Calculated properties

Rb2CdPbTe4 (space group I-42m) | BLYP+D3 | shear modulus (Hill average) 10.75 GPa | Young's modulus (Hill average) 27.46 GPa | elastic constant C11 32.74 GPa | elastic constant C12 15.05 GPa | elastic constant C13 11.05 GPa | elastic constant C33 45.49 GPa